{"compound": "LiCa2Ga", "space_group": "Fm-3m", "method": "PBE+D3(BJ)", "density of states within about 0.2 eV of the Fermi energy [states/eV per atom]": 0.564, "Fermi velocity averaged over the Fermi surface [10⁵ m/s]": 3.513, "Voigt–Reuss–Hill shear modulus [GPa]": 24.04, "Young's modulus (Voigt–Reuss–Hill average) [GPa]": 57.33, "c11 [GPa]": 51.62, "c12 [GPa]": 20.80}
{"compound": "hexagonal Mo5Si3", "method": "RPBE", "remark": "doubtful: the average over energy may be far from the value at the Fermi level itself, and can even change the other way", "density of states within about 0.4 eV of the Fermi energy [states/eV per atom]": 0.829}
{"compound": "Pd2PtNiGe2", "space_group": "P-6m2", "method": "PET-OMat-S (machine-learned potential)", "Voigt–Reuss–Hill shear modulus [GPa]": 32.72, "Young's modulus (Voigt–Reuss–Hill average) [GPa]": 91.93, "c11 [GPa]": 240.2, "c12 [GPa]": 188.8, "c13 [GPa]": 120.2, "c33 [GPa]": 171.5}
{"compound": "As3Ga3N4Sb2", "space_group": "P3m1", "method": "r2SCAN+rVV10", "volume per atom [A^3/atom]": 17.1}
{"compound": "2H-SiC", "space_group": "P63mc", "system": "+2% biaxial strain in the (0001) plane", "method": "Tersoff (force field)", "E(ε) − E(0) [meV atom⁻¹]": 14.71, "mean in-plane normal stress in the tension-positive convention [GPa]": 10.96}
{"compound": "B2 ScAl", "space_group": "Pm-3m", "system": "+2.4% biaxial strain in the (001) plane, other dimensions held", "method": "DFT (LDA)", "density of states within about 0.2 eV of the Fermi energy [states/eV per atom]": 0.427, "Fermi velocity averaged over the Fermi surface [10⁵ m/s]": 4.344, "E(ε) − E(0) [meV atom⁻¹]": 10.93, "mean in-plane normal stress in the tension-positive convention [GPa]": 3.892}
{"compound": "Ga4P2SbAs", "space_group": "Cm", "method": "PET-OMAD-S (machine-learned potential)", "volume per atom [A^3/atom]": 22.7}
{"compound": "LaHg2", "space_group": "P6/mmm", "method": "PET-OMat-S (machine-learned potential)", "remark": "without LO-TO splitting", "highest optical phonon frequency at Γ [cm⁻¹]": 109}
{"compound": "SnSeS", "space_group": "Imma", "method": "SCAN", "volume per atom [A^3/atom]": 25.3}
{"compound": "In5BN4P2", "space_group": "P3m1", "method": "HSE06+D3(BJ)", "computed band gap [eV]": 0.00}
{"compound": "Ni2GaSb", "space_group": "Pmn21", "method": "DFT-PBE", "density of states within about 0.2 eV of the Fermi energy [states/eV per atom]": 0.316}
{"compound": "GaN", "space_group": "P63/mmc", "system": "at 1.5 GPa", "method": "rVV10", "computed Eg^dir [eV]": 1.470, "experiment": "GaN (2H, P63mc) at ambient pressure: band gap 3.39 eV (300 K)"}
{"compound": "gamma-GaSe", "system": "-1.2% biaxial strain in the (0001) plane", "method": "r2SCAN+D3(BJ)", "remark": "doubtful", "electron band mass [m₀]": 0.33, "experiment": "unstrained GaSe (hexagonal, P63/mmc): electron mass 1.6 m_e (along c)"}
{"compound": "KCu2Se2", "space_group": "I4/mmm", "system": "at 1.5 GPa", "method": "DFT-PBE", "density of states within about 0.2 eV of the Fermi energy [states/eV per atom]": 0.568}
{"compound": "Co8Sb3As", "space_group": "P4mm", "system": "spins ferromagnetic", "method": "DFT (LDA)", "net magnetic moment μ [μ_B/atom]": 0.44}
{"compound": "CoZnAsBr", "space_group": "R3m", "system": "+1.2% biaxial strain in the (0001) plane", "method": "DFT-PBEsol", "lattice parameter a [angstrom]": 3.540, "unit cell dimension c [angstrom]": 21.94, "crystallographic density Dx [g/cm^3]": 5.841, "⟨dNN⟩ [angstrom]": 2.317, "shortest bond length from Br to its first coordination sphere [angstrom]": 2.378, "largest Br–ligand distance in the first coordination shell [angstrom]": 2.598}
{"compound": "SbSeS", "space_group": "C2/m", "method": "optB88-vdW", "formation energy from the elements [eV/atom]": -0.29}
{"compound": "Hf3CoRu2B3", "space_group": "Amm2", "system": "+2% biaxial strain in the (100) plane", "method": "DFT-PBEsol", "computed band gap [eV]": 0.00}
{"compound": "LaAgOSe", "space_group": "I41md", "system": "at 2 GPa", "method": "DFT-PBEsol", "volume per atom [A^3/atom]": 19.1}
{"compound": "In3GaO6", "space_group": "R3", "method": "SevenNet-0+D3(BJ) (machine-learned potential)", "volume per atom [A^3/atom]": 12.2}
{"compound": "InAl2AsSb2", "space_group": "P3m1", "system": "on the lattice of GaAl2AsSb2", "method": "DFT-PBE", "compression modulus [GPa]": 64}
{"compound": "InBi", "space_group": "P4/nmm", "system": "+2.4% uniaxial strain along [001]", "method": "DFT-PBE", "softest optical mode frequency at q = 0 (negative if unstable) [cm⁻¹]": 41.05}
{"compound": "Na4TlMnO4", "space_group": "Pmn21", "method": "DFT-r2SCAN", "net magnetic moment μ [μ_B/atom]": 0.40}
{"compound": "In4P2AsSb", "space_group": "Pmm2", "system": "+0.75% uniaxial strain along [010]", "method": "GFN1-xTB (tight binding)", "E(ε) − E(0) [meV atom⁻¹]": 0.231, "uniaxial stress σ (positive in tension) [GPa]": 0.381}